DFT results

Formula  Space group  Case  Theory  Remark  Substitution energy [eV]
PtNiSi  P4/nmm  Ge substituting for Si, 1 in 8  r²SCAN+SOC  -  0.88
CaTi2O4  Cmcm  Ca-site Sb (Sb_Ca), 1 in 6  PET-OMat-S (machine-learned potential)  -  6.59
V3Mo4  R-3  Mo-site Cr (Cr_Mo) (next to 2 Mo and 6 V), 1 in 16  MS1  doubtful: it includes the strain energy of another functional's geometry  0.55
5H-CaAlSi  -  Si-site As (As_Si) (site 3 of 3), 1 in 20  r²SCAN  doubtful  -0.61
Ta2NbVN4  Pmm2  N-site P (P_N) (next to 1 Nb, 3 Ta and 2 V), 1 in 16  GGA-PBEsol  -  2.65
MoN  P3m1  Mo-site Ge (Ge_Mo), 1 in 18  OFR2  doubtful: it includes the strain energy of another functional's geometry  2.38
Nb8C3N5  Amm2  C-site Cl (Cl_C) (site 2 of 3), 1 in 6  BEEF-vdW  doubtful: it includes the strain energy of another functional's geometry  1.13
CeCo4B4-type YRh4B4  -  B-site C (C_B), 1 in 16  HSE  -  1.86